Formula, Symmetry, Case, Functional, Remark, Result
C2N2TaZr3, "P-6m2, no. 187", on the lattice of TaNb3C2N2, DFT-PBEsol, -, DOS within ~0.2 eV of EF 0.341 states/eV per atom
NbSSe3W, "P3m1, no. 156", -0.8% biaxial strain in the (0001) plane, HSEsol, -, DOS within ~0.2 eV of EF 0.398 states/eV per atom
Ag3ZnAl6, P-3m1, -, TM, doubtful, DOS within ~0.2 eV of EF 0.306 states/eV per atom
CsCl-type ZnZr, -, -, LDA+SOC, -, DOS within ~0.2 eV of EF 0.285 states/eV per atom
CaMgPtGe2, I-4m2, -, DFT (r2SCAN), -, "DOS within ~0.2 eV of EF 0.278 states/eV per atom; direction-averaged ωp 4.412 eV; basal-plane Drude plasma energy ħω_p 4.601 eV; ħω_p,c 4.005 eV; ⟨ρλ⟩ (orientational average) 19.43 10⁻¹⁶ Ω m²; ρλ figure of merit for basal-plane transport 18.16 10⁻¹⁶ Ω m²"
half-Heusler CuMgSb, "F-43m, no. 216", on the lattice of MgRhSb, DFT (r2SCAN), -, DOS within ~0.2 eV of EF 0.101 states/eV per atom
SrCaRu2Ge2, P4mm, -, hybrid DFT (HSE06), -, DOS within ~0.2 eV of EF 0.201 states/eV per atom
Pt3S5Te, "Cm, no. 8", "+3% uniaxial strain along [010], other dimensions held", r2SCAN+D3(BJ), -, "DOS within ~0.2 eV of EF 0.075 states/eV per atom; strain energy per atom 10.50 meV/atom; uniaxial stress (+ tensile, − compressive) 5.560 GPa"